## Zr₂GaC in R3̄m, No. 166
LAK results
density of states within about 0.4 eV of the Fermi energy: 0.316 states/eV per atom

## Ag₇AuGe₂Sb in Cm, No. 8
HSE results
density of states within about 0.4 eV of the Fermi energy: 0.274 states/eV per atom

## Ti₅C₃Si₂ in C2/m, No. 12
vdW-DF-cx results
density of states within about 0.4 eV of the Fermi energy: 0.347 states/eV per atom

## Nb2C in P-3m1, Au substituting for Nb, 1 in 18
optB88-vdW results
density of states within about 0.4 eV of the Fermi energy: 0.471 states/eV per atom

## Ti₆PdBi in Pm3̄, No. 200, neutral vacant Bi site, 32 atoms per supercell
vdW-DF-cx results
density of states within about 0.4 eV of the Fermi energy: 1.300 states/eV per atom

## Cu₃SbS₄ in Pmn2₁, No. 31, Si-on-Sb substitution, 1 of 4 replaced
HSE results
density of states within about 0.4 eV of the Fermi energy: 0.268 states/eV per atom

## MgZnGa in P6̄m2, No. 187, Li-on-Zn substitution, 1 of 12 replaced
HSE results
density of states within about 0.4 eV of the Fermi energy: 0.265 states/eV per atom

## Pt₃In₂ in P6₃/mmc, No. 194, Y-on-Pt substitution, 1 of 24 replaced
vdW-DF2 results
density of states within about 0.4 eV of the Fermi energy: 0.282 states/eV per atom